Simulation summary

[RPBE] interstitial C at the coincidence interface of Si-terminated NiSi2(111) with O-terminated α-quartz SiO2(0001), solute coverage 1 atom per 0.88 nm², 7:4 coincidence cell, 19.1° rotation, SiO2 strained 2.4% and 2.4% (remark: not checked against measurements; an idealized interface, with no sites tried inside the SiO2; the partner has distorted): segregation energy of the most favorable segregation site, with respect to an interstitial site in bulk NiSi2 (negative for binding) = -2.00 eV